Calculated properties

Within r2SCAN meta-GGA, Sc<sub>2</sub>BiSbS<sub>4</sub> (C2) (remark: doubtful: the cell and its end members may not have kept one structure) is found to have a mixing energy relative to ScBiS<sub>2</sub> and ScSbS<sub>2</sub> in the C2/c structure of -1.151 meV per atom.